Simulation summary

r²SCAN gives TaMoPd2 (Cmmm) a density of 13.11 g/cm³, a mean distance to the nearest neighbour of 2.749 Å, a lattice constant a of 5.499 Å, a lattice constant b of 8.162 Å, a lattice constant c of 2.763 Å and a mean distance from the Pd site to its 12 nearest neighbours of 2.800 Å. mBEEF gives SSc₂Se₂ (Immm, orthorhombic) an energy of formation of -1.92 eV/atom. GGA-PBEsol predicts that chalcopyrite In₀.₅Ga₀.₅P has an energy of formation of -0.30 eV/atom. r²SCAN predicts that NbWRuC3 (Amm2) has a density of states within about 0.2 eV of the Fermi level of 0.272 states/eV per atom, a Drude plasma energy (mean over directions) of 3.005 eV and a resistivity times mean free path, ρλ (mean over directions) of 20.81 10⁻¹⁶ Ω m². GGA-PBEsol predicts that AuLa₂LiO₂Te₂ (P-4m2, tetragonal) has a volume of 20.9 Å³/atom. r²SCAN predicts that ordered ZnSn₀.₅Si₀.₅Sb₀.₅As₁.₅ (P1, triclinic) has a hole mass (harmonic mean over directions) of 0.118 m_e. r²SCAN predicts that Cd5S2Te3 (I-4m2) has a hole mass (harmonic mean over directions) of 0.259 m_e. r²SCAN gives ordered Mg₀.₇₅Zn₀.₂₅O (Pmmm, orthorhombic) (biaxial ε_∥ = -1.2%, (001) plane) a longest distance from Mg to its first shell of neighbours of 2.106 Å and a strain normal to the (001) plane of 0.666 %. r²SCAN+D3(BJ)-ATM gives MgCd5S2Te4 (P3m1) a mean electron mass of 0.13 m_e. r²SCAN gives ordered Rb₀.₅K₁.₅In₂PbSn (I4mm, tetragonal) a highest zone-centre vibration of the computed cell of 139.0 cm⁻¹ and an energy of mixing from Rb2In2PbSn and K2In2PbSn in the P4mm structure of 1.544 meV/atom. HSE gives CaGa₃La₂ (P4/mmm, tetragonal) (uniaxial strain ε = +2.4% along [001]) a volume of 26.3 Å³/atom. GGA-PBEsol gives Cd2HgZnSe3S (Pmm2) a bulk modulus of 56 GPa. r²SCAN gives NiPt₃Ta₆ (Amm2, orthorhombic) (biaxial ε_∥ = -1.5%, (100) plane) (remark: without LO-TO splitting) a top optical phonon of 191 cm-1. Hartree-Fock predicts that GaSb₃Se₃Te₃ (Pm, monoclinic) has a theoretical smallest direct gap of 4.781 eV. DSH predicts that K3LuV2O8 (P-3m1) has a theoretical smallest direct gap of 7.413 eV. PET-OMat-S (machine-learned potential) gives AsMo₃P₂ (P-62c, hexagonal) a shear modulus (Hill average) of 130.5 GPa, a Young's modulus (Hill average) of 322.1 GPa, a highest zone-centre vibration of the computed cell of 418.1 cm⁻¹, an energy of mixing from MoP and MoAs in the P-6m2 structure of 16.79 meV/atom, a Poisson's ratio (Hill average) of 0.234 and a longitudinal speed of sound in a polycrystal of 6.949 km/s.